Crystal, Space group, Functional, Energy of formation [eV per atom]
TaTiMo2, #35, PBEsol, -0.04